DFT results

## orthorhombic Mg2 Pd1 Pt1 Si4 Sr2 (space group No. 21), +0.75% biaxial strain in the (100) plane
DFT (PBEsol) results
V/N: 19 A^3/atom

## AlNb2W3 (space group P2/m)
DFT (PBEsol) results
V/N: 16 A^3/atom

## tetragonal Al1 In2 Ir3 (space group No. 123), +1.2% biaxial strain in the (001) plane
DFT (PBEsol) results
V/N: 16 A^3/atom

## orthorhombic Ge1 Si1 Sn2 (space group No. 25)
GFN1-xTB (tight binding) results
V/N: 28 A^3/atom